DFT results

At the ωB97M-V//PBE0-D3(BJ) level, gaseous Cu(guan)2 (guan: N,N'-diisopropyl-2-dimethylamidoguanidinato) shows a spin multiplicity of the ground state of 2. According to RPBE on r2SCAN+rVV10 geometries, single Ta atom on freestanding monolayer 1H-MoS2 with a top-and-bottom S pair both substituted by O (remark: not checked against measurements; a lower state that displaces an atom of the sheet isn't counted) has a penetration barrier through the sheet from the most stable site of 2.93 eV.